Simulation summary

Crystal & System & Method & Remark & Result \\
\hline
tetragonal perovskite BaTiO$_{3}$ & W replacing Ba & r2SCAN with HSE06 band edges & further charges may be stable; By its imaginary polar vibration the perfect crystal would distort at 0 K, and these numbers are for the undistorted form & unpaired electrons (charge +4) 0.00; unpaired electrons (charge +3) 1; unpaired electrons (charge +2) 2 \\
CuPt-ordered GaAs$_{0.5}$P$_{0.5}$ & As interstitial & r2SCAN with HSE06 band edges & - & unpaired electrons (charge +1) 0.00; unpaired electrons (charge 0) 1; unpaired electrons (charge -1) 0.00 \\